- InK2CsO3 (space group C2/m, monoclinic): r²SCAN with spin–orbit coupling spin splitting ΔE_VB 0.00 meV, α (VB spin splitting) 0.00 eV Å, spin splitting Δ_CB 0.00 meV, conduction-band spin-splitting coefficient α 0.00 eV Å
- FeLa2Si2 (space group C2/m, monoclinic): DFT-r2SCAN ρ × λ (worst axis) 80.5 ×10⁻¹⁶ Ω m²
- CuPtO2 (space group Pmmm): r²SCAN+U net magnetization 0.00 μB per atom
- Co12NdB6 (space group R-3m, rhombohedral): DFT-r2SCAN avg. Bader vol. (Nd) 17.6 Å3, avg. Bader vol. (Co) 10.3 Å3, avg. Bader vol. (B) 7.8 Å3